DFT (r2SCAN) gives tetragonal Th2Tl (3 2 1) in #140 a surface energy σ of 1.17 J/m².
DFT (r2SCAN) gives cubic BaRuGa3 in #221 an atomic volume of 22.6 A^3/atom.
r²SCAN+rVV10 predicts that trigonal Zr6N (21-31) in #162 has a surface energy σ of 2.08 J/m².
DFT (r2SCAN) gives orthorhombic La3AuSi3 in #44 an elastic shear modulus of 41 GPa and an elastic modulus of 103 GPa.
DFT (r2SCAN) predicts that trigonal Sc2ThN3 in #164 has a net magnetization of 0.00 Bohr magnetons per atom.
r²SCAN+rVV10 predicts that monoclinic Co2Te3O8 in #15 has an atomic volume of 14.2 A^3/atom.
In experiments on Ti2GaN (P63/mmc), the density is 5.75 g/cm³ (hexagonal, from lattice parameters). r²SCANh gives MAX-phase Ti2GaN a density of 5.83 g/cm3 and an energy relative to the most stable decomposition products of -42 meV per atom.
r²SCAN+rVV10 gives orthorhombic CaAg2Te2 (0 1 2) in #62 (remark: perhaps lowered by a distortion) a surface energy σ of 0.48 J/m².
the study of a defect (r²SCAN+rVV10, against HSE06's band edges, with one trapped carrier's self-interaction removed) predicts that interstitial Br in AgMg2GaTe4 in I-42m has a defect formation energy E_f (EF at midgap, most favorable chemical potentials) of 2.29 eV and an interstitial formation energy at mid-gap (elemental reference) of 0.71 eV.
r²SCAN+U predicts that NiGe(BO3)2 in R-3 (remark: the magnetic order is undecided) has a maximum on-site magnetic moment of 1.74 Bohr magnetons, a magnetization of 0.27 T and a magnetic energy difference ΔE = E_other − EFM (lowest-energy other order) of 0.0 meV per magnetic atom.
DFT (PBEsol) predicts that orthorhombic Sc3RhO in #63 has a density of 5.40 g/cm3, an energy relative to the most stable decomposition products of 15 meV per atom and a N(EF) of 0.89 per eV per atom.
DFT (r2SCAN) predicts that orthorhombic ZrVIr in #38 has a net magnetization of 0.00 Bohr magnetons per atom.